First-principles data

TaNbN<sub>2</sub>(11-20) slab (P-6m2, no. 187), 8.8 Å film / DFT-LDA / mean distance to the nearest neighbour: 2.130 Å / distance between the film's outermost nuclei: 7.126 Å / shortest distance between two atoms: 2.026 Å
YSc<sub>2</sub>N<sub>3</sub>(10-10) slab (P-3m1, no. 164), 8.5 Å film / DFT (PBE) / mean distance to the nearest neighbour: 2.109 Å / distance between the film's outermost nuclei: 7.031 Å / shortest distance between two atoms: 1.993 Å
chromium mononitride(11-20) slab (P-6m2, no. 187), 7.9 Å film / DFT (PBEsol) (remark: doubtful) / mean distance to the nearest neighbour: 1.940 Å / distance between the film's outermost nuclei: 6.574 Å / shortest distance between two atoms: 1.875 Å
Hf6Ta2TeSSe14, nanosheet / DFT (PBE) / mean distance to the nearest neighbour: 2.630 Å / height between the outermost atoms: 3.571 Å / lattice constant a: 12.81 Å / lattice constant b: 14.79 Å / mean distance from S to its 3 nearest neighbours: 2.543 Å / mean distance from Te to its 3 nearest neighbours: 2.894 Å
rhombohedral germanium monoselenide, atomically thin sheet, 3 layers / rev-vdW-DF2 / mean distance to the nearest neighbour: 2.584 Å / height between the outermost atoms: 9.222 Å / mean spacing of the layers: 3.913 Å
AgCuSn(100) slab (I4/mmm, no. 139), 8.2 Å film / DFT (PBEsol) / mean distance to the nearest neighbour: 2.626 Å / distance between the film's outermost nuclei: 7.249 Å / shortest distance between two atoms: 2.576 Å
TaNbAsP (Pc), (010) surface, 4.8 Å film / DFT (PBE) / mean distance to the nearest neighbour: 2.530 Å / distance between the film's outermost nuclei: 4.112 Å / shortest distance between two atoms: 2.442 Å
LuHf<sub>2</sub>Zr(11-20) slab (P-6m2, no. 187), 6.4 Å film / DFT (PBEsol) / mean distance to the nearest neighbour: 3.008 Å / distance between the film's outermost nuclei: 5.149 Å / shortest distance between two atoms: 2.946 Å